Al$_3$Ga$_2$P$_3$As$_2$ (space group Cm), neutral Al-on-Ga antisite (next to 3 As and 1 P), calculated in a cell of 30 atoms / HSE06@PBE / computed energy gap between occupied and unoccupied states: 1.961 eV
K$_2$TaNbO$_6$ (space group P4/mmm), neutral vacant K site, calculated in a cell of 30 atoms / PBE0 / computed energy gap between occupied and unoccupied states: 0.000 eV